First-principles data

Q: What does r²SCAN+SOC give for the (100) surface plane of tetragonal La1 P2 Rh2 (space group I4/mmm) (4.1 Å thick layer) (remark: doubtful: it includes the strain energy of another functional's geometry)?
A: The surface energy per unit area is 1.51 J m-2.

Task: estimate the PET-OMat-S (machine-learned potential) result for the (001) surface plane of monoclinic Ni4 Pt5 (space group C2/m) (15.1 Å thick layer).
Answer: surface energy per unit area 1.91 J m-2

Task: estimate the optB88-vdW result for monoclinic Hf2 S1 Se3 Te2 Zr1 (space group Cm).
Answer: DOS within ~0.4 eV of EF 0.155 states/eV per atom

Q: What does SOGGA give for the (100) surface plane of tetragonal Al1 Ga2 N1 P2 (space group I-4m2) (5.5 Å thick layer)?
A: The valence band maximum below the vacuum level is 5.01 eV.